DFT-HSE06 run on tungsten(VI) oxide (space group P21/m, no. 11) finished: theoretical band gap = 2.60 eV; vs measured: WO3 (P21/c): band gap = 2.8 eV (approximate)
DFT-r2SCAN run on Li7Mn7Ni6Ge7 (space group R3) finished: theoretical band gap = 0.00 eV
DFT-PBE run on LaScSe3 (lanthanum scandium selenide) (space group Pnma, no. 62) finished: theoretical band gap = 1.27 eV
HSE06 with spin-orbit coupling run on Cs3Sb7 (cesium antimonide) (space group R3m, no. 160) finished: theoretical band gap = 1.10 eV
DFT-HSE06 run on Ba2AuN (barium gold nitride) (space group Fd-3m, no. 227) finished: theoretical band gap = 1.03 eV
DFT-HSE06 run on Li2SiAs2 (space group Ibam, no. 72) finished: theoretical band gap = 0.97 eV
DD-r²SCANH with spin-orbit coupling run on Pb2ZnWO6 (space group R3) finished: theoretical band gap = 3.92 eV
DFT-r2SCAN run on intermetallic PrBi2 (space group Cmce, no. 64) (remark: 4f levels left out) finished: theoretical band gap = 0.00 eV
r²SCAN+rVV10 run on LaNdSiS (space group I-4m2, no. 119) (remark: 4f levels left out) finished: theoretical band gap = 0.00 eV
r²SCAN+rVV10 run on Mn2BiSb (manganese bismuth antimonide) (space group P-3m1, no. 164) finished: theoretical band gap = 0.00 eV
DFT-PBE run on Cs5GdTe4 (cesium gadolinium telluride) (space group I-4, no. 82) finished: theoretical band gap = 1.39 eV
HSE06+D3 run on diamminenickel(II) chloride (space group C2/m, no. 12) finished: theoretical band gap = 4.37 eV